{"compound": "the reaction cyclo[C(C(C)(CH3))CHCHC(C)CHCH]* → cyclo[C(C(C)(CH3))CHCC(C)CHCH]* + H* on Ru(10-11)", "method": "r2SCAN+rVV10//rev-vdW-DF2", "remark": "not checked against measurements", "reaction energy (each species adsorbed separately) [eV]": -0.04}
{"compound": "a-SiO2 with an OH site density of 4.1 sites/nm²", "system": "reaction [C7H17NO2Si]H* + MoCl5 → [C7H17NO2Si]MoCl4* + HCl at a full inhibitor layer of (3-aminopropyl)triethoxysilane (bound by APTES + H* → SiC7H18NO2* + C2H6O; 1.4 per nm²), less one molecule per cell,, 1.45 nm² surface unit cell", "method": "rev-vdW-DF2//r2SCAN+rVV10", "remark": "not checked against measurements; one patch of a glass that a learned potential made; the slab has a lower form", "reaction energy (from the separated reactants to the adsorbed products) [eV]": -0.33}
{"compound": "the reaction CH2C(O)CC(CH)O* + O* → CH2C(O)CC(C)O* + OH* on Mo(110)", "method": "rev-vdW-DF2", "remark": "not checked against measurements", "reaction energy (each species adsorbed separately) [eV]": 0.75}